Simulation summary

Crystal & Space group & System & Functional & Remark & Result \\
\hline
CaNiSn & P4/nmm & cell parameters taken from CaNiGe & r2SCAN meta-GGA & - & lowest optical phonon frequency at Γ (imaginary shown as negative) 62.87 cm^-1 \\
VPd & Pmma & +1.5% uniaxial deformation along [100], cell otherwise fixed & DFT (PBEsol) & - & lowest optical phonon frequency at Γ (imaginary shown as negative) 73.14 cm^-1 \\
Hg$_3$SSe$_2$ & P3m1 & P = 2 GPa & r2SCAN meta-GGA & - & length of lattice vector a 4.258 Å; cell parameter along the c axis 20.94 Å; calculated density 7.998 g cm⁻³; nearest-neighbor distance averaged over all atoms 2.600 Å; shortest bond length from Hg to its first coordination sphere 2.541 Å; first-shell Hg bond distance (max.) 2.663 Å \\
SrCaAuSb & F-43m & - & r2SCAN meta-GGA & - & computed bandgap energy 0.71 eV \\
Hf$_4$GaP & I422 & - & DFT (PBEsol) & - & density of states N(E) averaged over approximately E$_F$ ± 0.2 eV 0.409 states/eV per atom; Hill shear modulus 99.97 GPa; E$_{Hill}$ 243.9 GPa; elastic constant C$_{11}$ 261.3 GPa; elastic constant C$_{12}$ 89.00 GPa; elastic constant C$_{13}$ 82.99 GPa \\
PtZr$_2$S$_3$Te$_3$ & Cm & - & vdW-DF3-opt1 & - & ΔH$_f$ -0.96 eV/atom \\
Al$_4$N$_2$AsSb & Pmm2 & - & DFT (PBEsol) & - & density of states N(E) averaged over approximately E$_F$ ± 0.4 eV 0.190 states/eV per atom \\
SrNbOsGa & F-43m & - & DFT-LDA & without LO-TO splitting & top zone-centre optical mode 219 cm^-1 \\